formula	space group	system	theory	remark	result
tetragonal Sr3Ir4Sn4	I-42m	neutral vacancy on the tin sublattice, 33-atom cell, from the pure elements	MS-PBEl	doubtful: it includes the strain energy of another functional's geometry	defect formation energy 3.16 eV
trigonal MgSb4Te7	P-3m1	neutral vacancy on the magnesium sublattice, 48-atom cell	r2SCANh	-	calculated maximum gap around the Fermi energy 0.383 eV
cubic TaNb6In	Pm-3	neutral vacancy on the tantalum sublattice, 32-atom cell	r2SCAN+D3(BJ)-ATM	-	density of states within about 0.4 eV of the Fermi energy 1.035 states/eV per atom
rhombohedral La8SbAs4S3	R-3m	-	r2SCAN meta-GGA	-	C33 108.7 GPa; C44 56.66 GPa; mixing energy relative to La8As5S3 and La8Sb5S3 in the R-3m structure 12.61 meV per atom; Poisson's ratio (Voigt–Reuss–Hill average) 0.252; longitudinal sound speed in the polycrystalline material 4.668 km s⁻¹; transverse wave speed cT in a polycrystalline solid 2.688 km s⁻¹
Au2Ag12In5	-	(100) surface slab, about 13 Å thick (on the ordered crystal's own axes)	r2SCAN meta-GGA	-	density of states within about 0.2 eV of the Fermi energy 0.323 states/eV per atom
Ti3Nb2C2N3	I4/mmm	(001) surface, 10.8 Å film	HSE06 hybrid DFT	doubtful: it includes the strain energy of another functional's geometry	E_surf 2.00 J/m^2
rhombohedral ordered Sr0.375Ca0.625	R-3m	(11-20) surface plane, 6.0 Å film	r2SCAN meta-GGA	-	vacuum work function 2.71 eV
tetragonal CoAgCu4	P4mm	neutral silver on the cobalt site, 54-atom cell	r2SCAN meta-GGA	-	average outward displacement of the defect's nearest neighbors 0.056 Å; largest atomic shift in the host crystal 0.074 Å